orthorhombic Rb2PdN2O4Cl2(100) surface (Cmce), 7.6 Å thin film; HSE06; theoretical smallest direct gap: 3.589 eV
monoclinic KGaSe2(001) surface (C2/c), 10.7 Å thin film; HSE06; surface energy: 0.30 J/m²
monoclinic In6NPAs4 (C2), iron on the indium site (site 3 of 3), 1/24 substitution; PBEsol; substitution energy E_sub: 1.37 eV
tetragonal Mn2FeAl3(110) surface (P4/mmm), 8.0 Å thin film; HLE17; electronic DOS in a window of about ±0.2 eV centered on the Fermi energy: 0.687 states/eV per atom; spin polarization P close to the Fermi level: -41.10 %; maximum local spin moment: 3.597 μB